rev-vdW-DF2//r²SCAN+rVV10 run on bare Ru(0001), reaction HfCl4 → HfCl3* + Cl* at a full inhibitor layer of butanethiol (bound by BuSH → C4H9S* + ½ H2; 5.7 per nm²), less one molecule per cell,, 1.57 nm² cell (remark: not checked against measurements; the top may be a constrained point on the way into the layer) finished: saddle-point energy relative to the isolated reactants = 0.35 eV, shift of the transition-state energy by the inhibitor, inhibited less uninhibited surface, each at its best site = 2.68 eV
r²SCAN+rVV10 run on pristine Cu(111), reaction Hf(NMe2)4 → Hf(NMe2)3* + NMe2* (Hf(NMe2)4 = tetrakis(dimethylamido)hafnium) at a full inhibitor layer of diethyl sulfide (bound by Et2S → C4H9S* + ½ H2; 2.7 per nm²), 1.48 nm² surface unit cell (remark: not checked against measurements; from a constrained structure, not a true saddle; the inhibitors move aside, over an unknown barrier) finished: saddle-point energy relative to the isolated reactants = 0.43 eV, E_TS − E_IS, with the adsorbed state as initial state (IS) = 1.19 eV